Computed values

CrAsTe (space group P213, cubic) by r2SCAN meta-GGA (remark: doubtful: it includes the strain energy of another functional's geometry) → formation energy -0.33 eV atom⁻¹